Calculated properties

DFT (PBEsol) predicts that BaAuSb (#194) has an energy of formation of -0.9 eV per atom. In experiments on PbSe (cubic, Fm-3m), the formation enthalpy is -103 kJ/mol, or -0.5338 eV/atom. vdW-DF3-opt2 predicts that lead(II) selenide (PbSe) (#63) has an energy of formation of -0.5 eV per atom. DFT (r2SCAN) gives Sr3Ga4O9 (#2) an energy of formation of -2.5 eV per atom. DFT (r2SCAN) gives BeCdSi2P4 (#82) an energy of formation of -0.3 eV per atom.